compound & space group & case & method & result \\
\hline
HfZrO$_{4}$ & Pc, No. 7 & nearest-neighbor $\mathrm{H_{i}}$–$\mathrm{La_{Zr}}$ pair, polar orthorhombic polymorph, Hf/Zr ordered in alternate (001) layers, net charge -2, local symmetry C1 & r²SCAN & H–Hf bond length at the defect (96-site supercell, single k-point) 2.043 angstrom; net μ$_{spin}$ 0 μB \\
orthorhombic HfO$_{2}$ & Pca2$_{1}$, No. 29 & nearest-neighbor $\mathrm{H_{i}}$–$\mathrm{H_{i}}$ pair, C1-symmetric defect with net charge -2 & r²SCAN & minimum H-Hf bond distance at the defect in the 96-site cell with one k-point 1.898 angstrom; average H–Hf bond length over 2 neighbors, defect's H with the longer nearest-Hf distance, 96-site supercell, single k-point 1.967 angstrom; net μ$_{spin}$ 0 μB \\